formula, functional, remark, result
monolayer Bi2Te3 on PtTe, r²SCAN+rVV10 with HSE06 band edges, "this method failed a lab check: a barrier's change between two contacts, against spectra", Schottky barrier height for holes 0.932 eV
Pb3Pt deposited on a-SiO2, r²SCAN with HSE06 band edges, a learned potential made the glass; doubtful, Schottky barrier height for holes 5.43 eV
AlIr deposited on a-Al2O3, r²SCAN with HSE06 band edges, a learned potential made the glass; doubtful, Schottky barrier height for holes 4.20 eV
Co3Y deposited on a-SiO2, r²SCAN with HSE06 band edges, a learned potential made the glass; doubtful, Schottky barrier height for holes 5.93 eV
a-Si0.6Sc0.4O1.8/GaN insulator-semiconductor interface, r²SCAN with hybrid band edges, a learned potential made the glass, valence-edge offset (barrier for holes) 1.48 eV
a-Al0.9Nb0.1O1.6/GaN insulator-semiconductor interface, r²SCAN with hybrid band edges, a learned potential made the glass, valence-edge offset (barrier for holes) 1.33 eV
PtSb on amorphous SiO2, r²SCAN with HSE06 band edges, a learned potential made the glass; doubtful, Schottky barrier height for holes 4.81 eV
VW on amorphous SiO2, r²SCAN with HSE06 band edges, a learned potential made the glass; doubtful, Schottky barrier height for holes 5.17 eV
a-Mg0.8Si0.2O1.2/GaN insulator-semiconductor interface, r²SCAN with hybrid band edges, a learned potential made the glass, valence-edge offset (barrier for holes) 1.60 eV
GaZr deposited on a-Al2O3, r²SCAN with HSE06 band edges, a learned potential made the glass; doubtful, Schottky barrier height for holes 4.57 eV
Ga3Sr deposited on a-SiO2, r²SCAN with HSE06 band edges, a learned potential made the glass; doubtful, Schottky barrier height for holes 6.13 eV
P63/mmc C(0001) on R-3m Bi2Se3(0001), r²SCAN+rVV10 with HSE06 band edges, this method failed a lab check: a barrier's change between two metals on one substrate, Schottky barrier height for holes 0.928 eV
Ti3Lu deposited on a-ZrO2, r²SCAN with HSE06 band edges, a learned potential made the glass; doubtful, Schottky barrier height for holes 4.30 eV
a-Nd0.6Hf0.4O1.7/4H-SiC insulator-semiconductor interface, r²SCAN with hybrid band edges, a learned potential made the glass; 4f levels left out, valence-edge offset (barrier for holes) 2.32 eV
Lu3Ti deposited on a-ZrO2, r²SCAN with HSE06 band edges, a learned potential made the glass; doubtful, Schottky barrier height for holes 4.32 eV
CoY on amorphous SiO2, r²SCAN with HSE06 band edges, a learned potential made the glass; doubtful, Schottky barrier height for holes 6.18 eV
Hf3Pd on amorphous ZrO2, r²SCAN with HSE06 band edges, a learned potential made the glass; doubtful, Schottky barrier height for holes 4.19 eV
a-Y0.6Al0.4O1.29N0.14/4H-SiC insulator-semiconductor interface, r²SCAN with hybrid band edges, a learned potential made the glass, valence-edge offset (barrier for holes) 1.49 eV
NiSb deposited on a-HfO2, r²SCAN with HSE06 band edges, a learned potential made the glass; doubtful, Schottky barrier height for holes 3.06 eV
a-Si0.7Tb0.3O1.13N0.48/GaN insulator-semiconductor interface, r²SCAN with hybrid band edges, a learned potential made the glass; 4f levels left out, valence-edge offset (barrier for holes) 0.333 eV
AuMn deposited on a-HfO2, r²SCAN with HSE06 band edges, a learned potential made the glass; doubtful, Schottky barrier height for holes 3.35 eV
P63/mmc Nb4AlC3(0001) on P4/nmm Bi2OS2(001), r²SCAN+rVV10 with HSE06 band edges, this method failed a lab check: a barrier's change between two metals on one substrate, Schottky barrier height for holes 1.29 eV
monolayer PbI2 on RuAl(110), r²SCAN+rVV10 with HSE06 band edges, "the sheet didn't stay whole; this method failed a lab check: a barrier's change between two contacts, against spectra", Schottky barrier height for holes 2.09 eV
Hf3Ta deposited on a-ZrO2, r²SCAN with HSE06 band edges, a learned potential made the glass; doubtful, Schottky barrier height for holes 4.23 eV
Ti3Mg deposited on a-SiO2, r²SCAN with HSE06 band edges, a learned potential made the glass; doubtful, Schottky barrier height for holes 5.85 eV
YZn on amorphous SiO2, r²SCAN with HSE06 band edges, a learned potential made the glass; doubtful, Schottky barrier height for holes 5.83 eV
Pt3Sr deposited on a-SiO2, r²SCAN with HSE06 band edges, a learned potential made the glass; doubtful, Schottky barrier height for holes 5.88 eV
a-Ba2Ta2O7/GaN insulator-semiconductor interface, r²SCAN with hybrid band edges, a learned potential made the glass, valence-edge offset (barrier for holes) 1.17 eV
Y3Ru deposited on a-HfO2, r²SCAN with HSE06 band edges, a learned potential made the glass; doubtful, Schottky barrier height for holes 4.61 eV
Cr3Rh deposited on a-SiO2, r²SCAN with HSE06 band edges, a learned potential made the glass; doubtful, Schottky barrier height for holes 4.96 eV
cubic ThSe(100)/cubic PbSe(100), r²SCAN+rVV10 with HSE06 band edges, this method failed a lab check: a barrier's change between two metals on one substrate, Schottky barrier height for holes 1.16 eV
Ru3Si on amorphous ZrO2, r²SCAN with HSE06 band edges, a learned potential made the glass; doubtful, Schottky barrier height for holes 3.50 eV